Computed values

[rev-vdW-DF2] α-cristobalite SiO2(101) with 4.9 single silanols per nm², band of the torsion of OH bonded to Si (mixed with the Si-O stretch of OH bonded to Hf and Si; one mode per cell) at the reacting site before the step Hf-O-H* + SiH3(NiPr2) → Hf-O-SiH3* + HNiPr2 (earlier: HfCl4 binds at O-H and loses Cl as HCl, then H2O replaces the grafted group's Cl with OH, releasing HCl (three times)), 1.6 nm² cell (remark: not checked against measurements): IR intensity per cell with the field normal to the surface = 16 km/mol
[PBEsol] H/Si(100)-(2×1) at 1 ML coverage (one H on each dimerized Si), band of the Si-H stretch of SiH bonded to three Si (one mode per cell) at the reacting site before the step Si-H* + BCl3 → Si-BCl2* + HCl, A_cell = 1.2 nm² (remark: not checked against measurements; rough, from few k-points): integrated IR absorption intensity per cell, summed over both in-plane polarisations = 19 km/mol